r²SCAN ΔSCF on r²SCAN+rVV10 geometries predicts that a surface Co atom (bonded to 9 Co, and to 3 C of the adsorbate; 0.3 Å above the adsorbate-free surface's top heavy atom) beside intact adsorbed hexafluorobutadiene on bare Co(0001) (coverage 1.19 per nm²) (remark: its lab check passed, but had no case like this; about the mean of a spin-split line) has a ΔEB(Co 2p3/2) relative to the substrate line of 0.10 eV, an initial-state contribution to the Co 2p3/2 core-level shift relative to the substrate peak of -0.08 eV and a core-hole screening contribution to the Co 2p3/2 BE shift relative to the substrate signal of 0.18 eV.
RPBE ΔSCF on r²SCAN+rVV10 geometries gives a surface Co atom (bonded to 7 Si, and to Cl of the adsorbate; 0.5 Å below the adsorbate-free surface's top heavy atom) beside reacted BCl3 (split into BCl2 (on Co and Si) and Cl (on Co and Si)) on bare CoSi2(111), ending in a Si-Co-Si trilayer (coverage 0.91 per nm²) (remark: its lab check passed, but had no case like this; other products may be lower) a ΔEB(Co 2p3/2) relative to the substrate line of -0.32 eV.
PBEsol ΔSCF on r²SCAN+rVV10 geometries gives a Co atom (bonded to 7 C, and to 3 Mo of the surface) of intact adsorbed CoCp(CO)2 on bare Mo(110) slab (coverage 0.89 × 10¹⁴ cm⁻²) (remark: not checked against measurements; less sure for a transition metal in a compound) a core-level Co 2p3/2 binding-energy shift (relative to Co bonded to 7 C in gaseous CoCp(CO)2, after adding the adsorbate-free surface's work function) of -2.45 eV.
PBEsol ΔSCF on r²SCAN+rVV10 geometries predicts that a Co atom (bonded to 7 C) of intact adsorbed CoCp(CO)2 on amorphous Al2O3 surface at a coverage of 7.2 F atoms per nm² (coverage 0.90 × 10¹⁴ cm⁻²) (remark: not checked against measurements; one small patch, and a learned potential made the glass; the surface is metastable, as it has a lower form; a bond of the surface opens; less sure for a transition metal in a compound) has a core-level Co 2p3/2 binding-energy shift (relative to Co bonded to 7 C in gaseous CoCp(CO)2) of 0.74 eV.
r²SCAN ΔSCF on r²SCAN+rVV10 geometries predicts that a Co atom (bonded to 7 C, and to 2 Al of the surface) of intact adsorbed CoCp(CO)2 on pristine RuAl (110) facet (coverage 1.00 × 10¹⁴ cm⁻²) (remark: not checked against measurements; less sure for a transition metal in a compound) has a core-level Co 2p3/2 binding-energy shift (relative to Co bonded to 7 C in gaseous CoCp(CO)2, after adding the adsorbate-free surface's work function) of -2.70 eV, an initial-state part of the Co 2p3/2 shift (relative to Co bonded to 7 C in gaseous CoCp(CO)2, after adding the adsorbate-free surface's work function) of 0.46 eV and a final-state (screening) part of the Co 2p3/2 shift (relative to Co bonded to 7 C in gaseous CoCp(CO)2, after adding the adsorbate-free surface's work function) of -3.16 eV.
PBEsol ΔSCF on r²SCAN+rVV10 geometries gives a Co atom (bonded to 3 C and N, and to Al of the surface) of intact adsorbed Co(CO)3(NO) on pristine NiAl (110) facet (coverage 1.08 × 10¹⁴ cm⁻²) (remark: not checked against measurements; less sure for a transition metal in a compound) a Co 2p3/2 core-level shift relative to Co bonded to N and 3 C in gas-phase Co(CO)3(NO), with the work function of the adsorbate-free surface added of -3.19 eV.